Q: What does r2SCAN+rVV10 give for one Re atom on suspended single-layer 1H-WSe₂ with a vacancy cluster of one W plus its six nearest-neighbour Se atoms (adsorbed state, relaxed) (remark: this method missed its lab check)?
A: The atom-to-midplane distance of the sheet is 0.00 Å.

Q: What does DFT-HSE06 give for N on Si's site near the interface of pseudomorphic Si0.75Ge0.25 on Si(001) (7.2 Å into Si from interface 1, 4-fold Si-coordinated site) (remark: one site in one model; this method missed its lab check)?
A: The Fermi contact coupling of 29Si at the atom carrying the most spin, charge state 0 is -246.0 MHz.